DFT results

bare NiAl(110), ordered monolayer of the phosphonic acid C12H24F3O3P (R-PO(OH)2 → RPO3H* + ½ H2, R = 12,12,12-trifluorododecyl) by rev-vdW-DF2 (remark: this kind of calculation missed its lab check) -> most favourable monolayer density in terms of energy per molecule (of 2.89, 3.46 and 4.33) 4.33 molecules/nm²
unfunctionalized AlN(10-10), ordered monolayer of the carboxylic acid C9H18O2 (R-COOH → RCOO* + H*, R = octyl, H* on a surface anion) by BEEF-vdW on rev-vdW-DF2 geometries (remark: this kind of calculation missed its lab check) -> most favourable monolayer density in terms of energy per molecule (of 2.59, 3.24 and 4.32) 3.24 molecules/nm²
clean rutile SnO2 (110) surface, ordered monolayer of the phosphonic acid C4H11O3P (R-PO(OH)2 → RPO3H* + H*, R = butyl, H* on a surface anion) by optB88-vdW on rev-vdW-DF2 geometries (remark: this kind of calculation missed its lab check; sensitive to the slab's thickness; at one density or more, not every molecule is bonded to the surface; at one density or more, protons moved, so the layer isn't quite the equation's product; at one density or more, a proton has passed between the heads, so the equation gives their average form) -> most favourable monolayer density in terms of energy per molecule (of 2.33, 3.11 and 4.66) 2.33 molecules/nm²
bare Rh(111), ordered monolayer of the phosphonic acid C12H11O3P (R-PO(OH)2 → RPO3H* + ½ H2, R = biphenyl-4-yl) by BEEF-vdW on rev-vdW-DF2 geometries (remark: this kind of calculation missed its lab check) -> most favourable monolayer density in terms of energy per molecule (of 3.22, 4.02 and 4.6) 4.02 molecules/nm²
clean rutile TiO2 (110) surface, ordered monolayer of the carboxylic acid C11H5F17O2 (R-COOH → RCOO* + H*, R = 1H,1H,2H,2H-perfluorodecyl, H* on a surface anion) by r2SCAN+rVV10 on rev-vdW-DF2 geometries (remark: this kind of calculation missed its lab check; sensitive to the slab's thickness; at one density or more, protons moved, so the layer isn't quite the equation's product) -> most favourable monolayer density in terms of energy per molecule (of 2.09, 2.61 and 3.49) 2.09 molecules/nm²
unfunctionalized TiN(100), ordered monolayer of the carboxylic acid C8H8O2 (R-COOH → RCOO* + ½ H2, R = benzyl) by BEEF-vdW on rev-vdW-DF2 geometries (remark: this kind of calculation missed its lab check) -> most favourable monolayer density in terms of energy per molecule (of 3.2, 3.74 and 4.48) 3.20 molecules/nm²
W(110) (clean surface), ordered monolayer of the thiol C18H38S (R-SH → RS* + ½ H2, R = octadecyl) by r2SCAN+rVV10 on rev-vdW-DF2 geometries (remark: this kind of calculation missed its lab check) -> most favourable monolayer density in terms of energy per molecule (of 3.54, 4.04 and 4.72) 3.54 molecules/nm²
Al(111) (clean surface), ordered monolayer of the carboxylic acid C12H24O2 (R-COOH → RCOO* + ½ H2, R = undecyl) by r2SCAN+rVV10 on rev-vdW-DF2 geometries (remark: this kind of calculation missed its lab check) -> most favourable monolayer density in terms of energy per molecule (of 3.63, 4.15 and 4.84) 4.84 molecules/nm²
unfunctionalized RuAl(110), ordered monolayer of the phosphonic acid C11H26NO3P (R-PO(OH)2 → RPO3H* + ½ H2, R = 11-aminoundecyl) by BEEF-vdW on rev-vdW-DF2 geometries (remark: this kind of calculation missed its lab check; r2SCAN+rVV10's magnetism here may be an artefact) -> packing density with the lower energy per molecule (3.19 vs. 3.99) 3.19 molecules/nm²
Ru(10-10) (clean surface), ordered monolayer of the carboxylic acid C9H18O2 (R-COOH → RCOO* + ½ H2, R = octyl) by optB88-vdW on rev-vdW-DF2 geometries (remark: this kind of calculation missed its lab check) -> packing density with the lower energy per molecule (3.49 vs. 4.36) 4.36 molecules/nm²
bare Ir(111), ordered monolayer of the sulfonic acid C4H10O3S (R-SO3H → RSO3* + ½ H2, R = butyl) by r2SCAN+rVV10 on rev-vdW-DF2 geometries (remark: this kind of calculation missed its lab check) -> most favourable monolayer density in terms of energy per molecule (of 3.93, 4.49 and 5.24) 4.49 molecules/nm²
unfunctionalized GaN(10-10), ordered monolayer of the phosphonic acid C11H25O3P (R-PO(OH)2 → RPO3H* + H*, R = undecyl, H* on a surface anion) by optB88-vdW on rev-vdW-DF2 geometries (remark: this kind of calculation missed its lab check; at one density or more, protons moved, so the layer isn't quite the equation's product) -> most favourable monolayer density in terms of energy per molecule (of 2.43, 3.04 and 4.06) 3.04 molecules/nm²